Compound & Symmetry & Theory & Spin moment of Yb [μB] \\
\hline
NaYbP2S6 & P-1 & PBEsol & 0.53 \\